Calculated properties

| crystal | symmetry | case | theory | remark | result |
|---|---|---|---|---|---|
| rutile SnO2 | P42/mnm | Rh on Sn's site, charge 0, spin 1/2, about D2h symmetry, nucleus: Sn with 6 O at 2.06 to 2.07 Å, 5.87 Å from the atom with the most spin, mean of 4 alike | DD-PBE0 on HSE06 geometries | - | net spin on the atom (in its Voronoi cell) 0.000 electrons |
| O at the Σ9 (114)[1-10] symmetric tilt grain boundary in fcc Rh | - | interstitial, 3.26 solute atoms per nm² | r2SCAN + Landauer transport | this method missed its lab check on pure metals' clean boundaries; may not be converged | specific resistance added to the clean boundary's 0.161 fΩ m²; specific resistance 0.570 fΩ m²; mean electron reflection probability 57.5 %; Landauer conductance per area 1.008 ×10¹⁵ S/m² |
| regular Ge-Ge bond with 2 added H atoms near the GeO₂/Ge(001) interface | - | Ge side of interface 1, d = 1.1 Å | r²SCAN | one site in one model; not checked against measurements | binding energy (positive if bound) relative to 2 separate atoms of interstitial H 6.3 Å into the Ge (Fermi level at the VBM of Ge) 2.32 eV; binding energy (positive if bound) relative to 2 separate atoms of interstitial H 6.3 Å into the Ge (Fermi level at mid-gap of Ge) 2.58 eV; binding energy (positive if bound) relative to 2 separate atoms of interstitial H 6.3 Å into the Ge (Fermi level at the CBM of Ge) 2.46 eV |
| W_Ni substitutional defect at the (101) twin boundary in MnP-type NiSi | - | one segregated atom for every 1.01 nm² of boundary | RPBE | not checked against measurements; the fracture surfaces are metastable | Rice-Wang change in the work of separation per solute atom (negative if embrittling) (solute at its most stable site on either fracture surface) -0.86 eV |
| niobium nitride (Nb₄N₃) | I4/mmm, #139 | Cr diffusion by exchange with a vacancy, substitutional on the Nb site, paired with V_Nb | PBEsol on r2SCAN geometries | not checked against measurements; activation energies built on it missed their lab check | migration barrier (within the (001) plane) 3.13 eV; upper bound on the migration barrier (in all three dimensions) 4.02 eV; top of the highest hop in which the guest moves (above the lowest guest-vacancy pair) 1.99 eV |
| ZrO₂ (polar orthorhombic Pca2₁) doped with Sc on 12.5% of the cation sublattice and charge-balanced by vacancies on 3.12% of O sites | - | (001) film, +2% biaxial strain, Zr₂₈Sc₄O₆₂ SQS cell, homogeneous polarization switching via Pbcm with O crossing the cation planes | r2SCAN+rVV10 | not checked against measurements; the polar phase is strongly distorted | switching barrier 167.9 meV per formula unit; energy of the reversed state relative to the start, with the dopants left in place 11.8 meV per formula unit; spontaneous polarization (half the charge switched along c) 75.2 μC/cm² |
| ZnTe (F-43m) with Cu on 6.25% of the Zn sites (1.1×10²¹ cm⁻³) | - | periodic array of neutral dopants, at the undoped r2SCAN+rVV10 lattice, no spin-orbit coupling | HSE06 on r2SCAN geometries | not checked against measurements | number of free holes per dopant 1; calculated band gap of the undoped host 2.283 eV |
| low quartz (silicon dioxide) | - | Zr_Si–Zr_Si pair, charge +1, spin 1/2, about C1 symmetry, nucleus: Zr with 4 O at 1.91 to 2.10 Å, part of the defect, 2.1 Å from the atom with the most spin | PBEsol on HSE06 geometries | - | net spin on the atom (in its Voronoi cell) -0.005 electrons |
| glassy As₂Se₃ | - | one Ar atom, at the bottleneck in one periodic cell, closest contact 2.95 Å between Ar of the gas and As of the glass, opening centred 2.2 Å from the nearest atom of the undisturbed structure | r2SCAN+rVV10 | a learned potential made the glass; the top is approximate, as no saddle converged | length of the hop over the barrier 4.9 Å; largest net move of an atom of the glass in the hop over the barrier 2.3 Å; barrier of that single hop from its shallower side (at coarser settings) 0.12 eV; barrier of that single hop from its deeper side (at coarser settings) 0.88 eV |
| a single Bi adatom on W(110) | - | - | GGA-PBEsol | the same calculation in r2SCAN+rVV10 missed its lab check on metal adatoms | adsorption energy from the free atom (negative if bound) -4.743 eV |
| CF₃C(O)O(ads) → CF₂C(O)O(ads) + F(ads) on Ir(111) at an O precoverage of 5.8 nm⁻² | - | slab cell with a surface area of 1.03 nm² | rev-vdW-DF2 | not checked against measurements | reaction energy (each species adsorbed separately) 0.65 eV |
| amorphous phase of In-Ga-Zn-O with 1:4:1 cation stoichiometry | - | O atom (bonded to 1 In, 2 Ga and 1 Zn; 2.73 Å from the defect) at an O vacancy (charge 0; the missing O was bonded to 1 In, 1 Ga and 1 Zn; nearest metals In at 2.3 Å, Zn at 2.3 Å, Ga at 2.6 Å, Ga at 2.6 Å and Zn at 3.2 Å) | r²SCAN | not checked against measurements; a learned potential made the glass; it may ionize in a larger cell; includes a lasting rearrangement of the glass; with the core hole its sign may differ | initial-state O 1s binding-energy shift (relative to its element's mean in the defect-free film) -0.18 eV; initial-state O 1s binding-energy shift (relative to the same atom without the defect) -0.13 eV |
| diamond cubic Si | Fd-3m | Bi on Si's site next to C on Si's site, charge 0, spin 1/2, about C3v symmetry, nucleus: Bi with 1 C at 2.60 Å and 3 Si at 2.65 Å, part of the defect, 2.6 Å from the atom with the most spin | DD-PBE0 on HSE06 geometries | - | net spin on the atom (in its Voronoi cell) 0.080 electrons |
| hydroxylated monoclinic HfO2(-111), with 2.3 terminal OH and 2.3 bridging OH per nm² | - | Ge atom (bonded to 4 Cl, and to 2 O of the surface) of intact adsorbed GeCl4, coverage 0.76 per nm² | HSE06 ΔSCF on r2SCAN+rVV10 geometries | not checked against measurements; a 3p hole stands in for the 3d one; at best metastable, as a reacted form is lower | core-level Ge 3d5/2 binding-energy shift (relative to Ge bonded to 4 Cl in gaseous GeCl4) -2.50 eV |
| planar-constrained hexagonal h-AlN with 16.7% of the cations replaced by Mg and 16.7% by Hf | - | epitaxially strained to the (0001) plane of the wurtzite phase at +1% biaxial strain, single Al₃₂Mg₈Hf₈N₄₈ SQS | r2SCAN+rVV10 | - | mean Bader charge of Al 2.52 e; mean Bader charge of Mg 1.70 e; mean Bader charge of Hf 2.32 e; mean Bader charge of N -2.35 e |
| bare Ge(100), with buckled dimers (p(2×2)) | - | one impact of a neutral 25 eV Ar atom, incident along the normal, on a line that passes 1.00 Å from Ge 1.6 Å below the top and 1.57 Å from Ge 3.0 Å below the top, slab at 0 K, depths below the host's highest atom, negative above it | r2SCAN molecular dynamics | one trajectory, not a mean | kinetic energy of the projectile (at 41.8 fs) 11.46 eV; kinetic energy of the projectile (at 82.2 fs) 1.27 eV; kinetic energy of the projectile (at 165.6 fs) 2.06 eV; kinetic energy of the projectile (at 228.6 fs) 2.28 eV; kinetic energy of the projectile (at 300.6 fs) 2.53 eV |
| GaN(10-10) with NH₂ and H coadsorbed on all surface Ga and N sites, respectively (one per site) | - | reaction N-H* + TiCl4 → N-TiCl3* + HCl (first ligand exchange), A_cell = 0.99 nm² | r2SCAN+rVV10 | - | zero-point correction to the activation barrier (from the adsorbed state) 0.00 eV; zero-point correction to the transition-state energy (relative to the separated reactants) 0.01 eV; zero-point correction to the adsorption energy before reaction 0.01 eV; zero-point correction to the reaction energy (from the separated reactants to the separated products) -0.14 eV |
| the reaction TiCpCl3* → TiCl3* + (Cp)* on Si-terminated C54-TiSi2(111) precovered with 7.3 CH3 per nm² | - | 1.36 nm² cell | harmonic transition-state theory on optB88-vdW//rev-vdW-DF2 | the same calculation in rev-vdW-DF2 missed its lab check on clean surfaces' barriers; the surface itself rearranges; the layer rearranges into a lower form than its reference; counts from the reactant's rearranged layer; the top may be too high, as its layer is in a higher form than the reactant's; may include a further rebuilding of the surface; only an estimate, as no saddle converged; may be too fast, as any rise to the separated fragments isn't counted | log10 of the forward rate constant in s⁻¹ (200 °C) -17.9; log10 of the forward rate constant in s⁻¹ (300 °C) -12.1; log10 of the forward rate constant in s⁻¹ (400 °C) -8.1 |
| unfunctionalized (0001) face of hexagonal La₂O₃ | - | N atom (bonded to 2 H and C, and to La of the surface; donating 2 H bonds to O) of intact adsorbed aniline, coverage 0.83 × 10¹⁴ cm⁻² | r2SCAN on r2SCAN+rVV10 geometries | - | Bader charge of N (ground state) -1.36 e |
| beta-silicon nitride | - | Hg_Si, charge -1, spin 1/2, about Cs symmetry, nucleus: Hg with 4 N at 2.07 to 2.16 Å, part of the defect, 2.16 Å from the atom with the most spin | DD-PBE0 on HSE06 geometries | the isotropic part lacks core polarization | isotropic ¹⁹⁹Hg hyperfine coupling a -1023 MHz; axial ¹⁹⁹Hg hyperfine coupling b (A∥ = a + 2b) 154 MHz |
| solid PbZn(hfac)4 | - | molecular crystal, space group P21/c, 8 formula units per primitive cell, an ordered model of a disordered crystal | rev-vdW-DF2 | the crystal wasn't fully relaxed | density 2.464 g/cm³; lattice constant along the unique axis 14.578 Å |
| rutile germania | - | Ga_Ge, charge 0, spin 1/2, about Cs symmetry, nucleus: O with 3 Ge at 1.86 to 1.92 Å, 2.66 Å from the atom with the most spin, mean of 2 alike | r2SCAN on HSE06 geometries | in a test radical the isotropic part was over 25% off the all-electron value | isotropic ¹⁷O hyperfine coupling a -2.84 MHz; axial ¹⁷O hyperfine coupling b (A∥ = a + 2b) -5.11 MHz |
| initially bare m-WO₃(001) after adsorption of 5.5 HCl/nm² | - | 1.08 nm² slab cell | HSE06//r2SCAN+rVV10 | - | shift of the vacuum level from the unmodified surface (against the potential deep in the slab) -0.08 eV |
| amorphous In-Zn-O with In:Zn = 5:1 | - | O atom (bonded to 4 In at 2.08 to 2.33 Å), defect-free quenched configuration #4 | r²SCAN | such values missed their lab check; a learned potential made the glass | quadrupole coupling C_Q of ¹⁷O 1.93 MHz; field-gradient asymmetry η 0.54 |
| alpha-aluminum oxide | - | Be_Al, charge +1, spin 1, about C1 symmetry, nucleus: Be with 3 O at 1.58 to 1.60 Å, part of the defect, 2.8 Å from the atom with the most spin | HSE | - | isotropic ⁹Be hyperfine coupling a 0.26 MHz; axial ⁹Be hyperfine coupling b (A∥ = a + 2b) -0.25 MHz; quadrupole coupling eQVzz/h of ⁹Be 2.13 MHz; field-gradient asymmetry η 0.11; net spin on the atom (in its Voronoi cell) -0.003 electrons; net p spin on the atom (in its PAW sphere) -0.002 electrons |
| adsorbate-free β-Ga₂O₃(010) | - | Cl atom (in Cl3Zr; bonded to Zr, and to Ga of the surface; one of 2 alike) of reacted ZrCl4 (split into Cl3Zr (on Ga and O) and Cl (on Ga)), coverage 0.73 × 10¹⁴ cm⁻² | r2SCAN+rVV10 | the surface is metastable, as it has a lower form; other products may be lower | bond length Cl-Zr 2.67 Å; bond length Cl-Ga (to the surface) 2.26 Å; height above the adsorbate-free surface's top heavy atom 1.8 Å |
| the second transition state in the aqueous cleavage of the Si-O bond of Si(CH3)(OH)2-OSiH3 (a cluster model of a low-k organosilicate) by HF | - | no further explicit waters, etchant at 1 mol/L, associative path; at this point: Si-O breaks and H transfer | B3LYP-D4/C-PCM | - | Si-O distance (bond to the leaving group) 2.029 Å; magnitude of the imaginary frequency 1114 cm-1 |
| CH4 adsorbed on bare Ni(100) | - | coverage 1.04 per nm², intact | vdW-DF2 | the same calculation in r2SCAN+rVV10 missed its lab check | adsorption energy (negative if bound) -0.13 eV |
| gaseous SbCl2(OtBu) | - | name: (tert-butoxo)dichloroantimony | binary-encounter-Bethe (BEB) theory on Hartree-Fock orbitals with an ωB97M-V threshold | this method missed its lab check | peak total electron-impact ionization cross section 21.9 Å² |
| gas-phase ion-pair formation e⁻ + Ti(NMe2)2 → Ti(NMe2)⁻ + NMe2⁺ (rearranged) + e⁻ | - | - | ωB97M-V//ωB97X-D3(BJ) | not checked against measurements | thermochemical threshold energy at 0 K 8.44 eV |
| glassy La₂Si₂O₇ | - | one H2O molecule, at one cell's bottleneck, in a ring of 2 La, 3 Si and 5 O atoms, centred 1.6 Å from the nearest atom of the undisturbed glass, closest contact H to O 1.39 Å | r2SCAN+rVV10 | not checked against measurements; a learned potential made the glass; bonds of the glass change; for the intact gas, which may also react with the glass; a lower path may be missing | barrier to permeation (highest point of the easiest path through the glass, relative to the free gas) 1.00 eV; barrier to diffusion (highest point of the easiest path through the glass, relative to the lowest site) 2.07 eV; zero-point correction to the barrier to permeation 0.08 eV |
| Cu substituting for Ti at the Σ13 (510)[001] symmetric tilt grain boundary in rock-salt TiN | - | lowest-energy site, one solute atom per 0.91 nm² | r²SCAN | - | shortest Cu-N distance from the solute 1.95 Å; Bader charge of the Cu solute 0.55 e; Voronoi volume of the Cu solute 16.0 Å³ |